Computed values

Hf on Al's site next to Hf on Al's site in alpha-Al2O3 (R-3c) (charge 0, spin 1, about Ci symmetry, nucleus: Al with 6 O at 1.84 to 2.01 Å, 3.57 Å from the atom with the most spin, mean of 2 alike) was studied in DD-PBE0 on HSE06 geometries (remark: the ground state is unsure), where its quadrupole coupling eQVzz/h of ²⁷Al equals -4.84 MHz and its net spin on the atom (in its Voronoi cell) equals 0.003 electrons.

Within DD-PBE0 on HSE06 geometries, B$_{\mathrm{Al}}$-N$_{\mathrm{i}}$ in wurtzite AlN (charge +2, spin 1/2, about Cs symmetry, nucleus: Al with 4 N at 1.85 to 2.09 Å, 2.98 Å from the atom with the most spin, mean of 2 alike) is found to have a quadrupole coupling eQVzz/h of ²⁷Al of 13.2 MHz and a net spin on the atom (in its Voronoi cell) of 0.021 electrons.